| formula | space group | case | functional | remark | result | measured |
|---|---|---|---|---|---|---|
| AgGaSeTe | Cc, #9 | under biaxial strain of -2.4% in the (001) plane | DFT (PBE) | - | orientationally averaged effective hole mass (harmonic average) 0.113 m₀ | - |
| TiO2 | P3221 | -1.6% uniaxial strain along [1-100] | DFT (PBEsol) | doubtful | orientationally averaged effective hole mass (harmonic average) 1.674 m₀ | unstrained TiO2 (anatase, I41/amd): hole mass 0.8 m_e (298 K) |
| ScInN2 | Cm, #8 | [100] axis strained uniaxially by -3.6% | DFT (PBE) | - | orientationally averaged effective hole mass (harmonic average) 0.930 m₀ | - |
| BaAl2HfO6 | R32, #155 | - | DFT (PBE) | - | orientationally averaged effective hole mass (harmonic average) 1.112 m₀ | - |
| SnSi3O8 | Immm, #71 | - | DFT (PBE) | - | orientationally averaged effective hole mass (harmonic average) 1.397 m₀; arithmetic mean of the Voigt and Reuss shear moduli 141.9 GPa; Hill-averaged Young's modulus 353.8 GPa | - |
| rock salt TlBr | Fm-3m, #225 | - | r2SCAN meta-GGA | - | orientationally averaged effective hole mass (harmonic average) 0.431 m₀ | TlBr (cubic, Pm-3m): hole mass 0.7 m_e (polaron) |
| HfSiO4 | F-43m | - | DFT (PBE) | doubtful | orientationally averaged effective hole mass (harmonic average) 1.980 m₀ | - |
| GaTe | - | free-standing 2D crystal, in the unit cell of GaSe | DFT (PBEsol) | doubtful | orientationally averaged effective hole mass (harmonic average) 0.169 m₀ | - |
| In2Ga2AlP5 | R3m, #160 | - | r2SCAN meta-GGA | - | orientationally averaged effective hole mass (harmonic average) 0.283 m₀ | - |
| Zn5SSe3Te | Imm2, #44 | - | r²SCAN+rVV10 | doubtful | orientationally averaged effective hole mass (harmonic average) 0.313 m₀ | - |
| monoclinic AlNbO4 | C2/m, #12 | under uniaxial strain of +1% in the [100] direction, other dimensions fixed | RPBE | doubtful | orientationally averaged effective hole mass (harmonic average) 3.211 m₀ | - |
| B2Te5 | I4/m, #87 | - | DFT-LDA | - | orientationally averaged effective hole mass (harmonic average) 0.292 m₀; arithmetic mean of the Voigt and Reuss shear moduli 27.10 GPa; Hill-averaged Young's modulus 63.14 GPa; elastic stiffness constant C11 64.86 GPa; elastic stiffness constant C12 -1.79 GPa | - |